| compound | symmetry | case | theory | remark | highest-frequency Γ mode without LO–TO splitting [cm-1] |
|---|---|---|---|---|---|
| MoSi3C4 | P3m1, #156 | - | r²SCAN | without LO-TO splitting | 844 |
| PdCuSn8 | C222, #21 | - | PET-MAD-S 1.6 (machine-learned potential) | without LO-TO splitting | 150 |
| Ba2Bi2Te5 | P-3m1 | - | rVV10 | without LO-TO splitting | 103 |
| Al2NP | R3m, #160 | (0001) biaxial strain, ε = -2.4% | PET-OMat-S+D3(BJ) (machine-learned potential) | without LO-TO splitting | 661 |